First-principles data

| formula | space group | functional | E_form [eV/atom] |
|---|---|---|---|
| ordered AlP0.25As0.25Sb0.5 | Ama2 | MACE-MPA-0 (machine-learned potential) | -0.32 |